DFT results

Within r2SCAN meta-GGA, Ga-site Al with added H close to the a-Al$_{2}$O$_{3}$/a-InGaZnO$_{4}$ interface (2.6 Å into the amorphous InGaZnO4 from interface 2) (remark: one site in one model; includes a wider rearrangement of the stack; not checked against measurements) is found to have a binding energy (positive if bound) relative to interstitial H 4.7 Å into the amorphous InGaZnO$_{4}$, Fermi level at the VBM of amorphous InGaZnO$_{4}$ of -0.08 eV, an E$_{B}$, positive when bound, relative to interstitial H 4.7 Å deep in amorphous InGaZnO$_{4}$, E$_{F}$ at the centre of the amorphous InGaZnO$_{4}$ gap of -0.08 eV and a hydrogen binding energy with respect to interstitial H 4.7 Å into amorphous InGaZnO$_{4}$ (positive = bound), Fermi level at the conduction-band minimum of amorphous InGaZnO$_{4}$ of -0.08 eV.